Calculated properties

Cl-passivated Si(001)-(2×1), reaction SiH2(g) + Cl* → SiH2Cl* (insertion in a surface bond) at a surface Ge atom next to Ge, 2.36 nm² cell by ωB97M-V//r2SCAN+rVV10 with a CCSD(T) cluster correction (remark: not checked against measurements; a lower path may exist) → barrier height referenced to the adsorbed state 0.04 eV, reverse barrier 1.59 eV
(112) facet of tetragonal WSi2, Si-terminated, with adsorbed CHC, 1.24 nm² cell by rev-vdW-DF2 (remark: the surface itself rearranges; a forced packing, past saturation) → surface work function at 13.7 adsorbates/nm² 3.19 eV, average Bader charge per adsorbate at a coverage of 13.7 nm⁻² -1.61 e, surface work function at 14.5 adsorbates/nm² 3.27 eV, average Bader charge per adsorbate at a coverage of 14.5 nm⁻² -1.39 e
amorphous InGaZnO4, In atom (neighbours O at 2.06, 2.07, 2.11 and 2.64 Å; nearest metal Ga at 3.28 Å; 1.91 Å from the defect) with the most spin in its sphere at an O vacancy (charge +1; the missing O was bonded to 2 In and 1 Ga; nearest metals In at 1.9 Å, In at 2.0 Å, Ga at 2.6 Å, Ga at 2.7 Å and In at 3.5 Å) by LAK on r2SCAN geometries (remark: not checked against measurements; a learned potential made the glass; the isotropic part lacks core polarization) → ¹¹⁵In Fermi contact hyperfine coupling 2693 MHz, smallest-magnitude principal value of the ¹¹⁵In hyperfine tensor 2617 MHz, principal value of A(¹¹⁵In) with the second-largest magnitude 2618 MHz, principal hyperfine parameter Aii of ¹¹⁵In (largest in magnitude) 2843 MHz
bare AlN(10-10), Si atom (bonded to H and 3 N) of intact adsorbed SiH(NMe2)3, coverage 1.08 per nm² by PBEsol ΔSCF on r2SCAN+rVV10 geometries (remark: not checked against measurements; at best metastable, as a reacted form is lower) → core-level Si 2p3/2 binding-energy shift (relative to Si bonded to H and 3 N in gaseous SiH(NMe2)3) 1.35 eV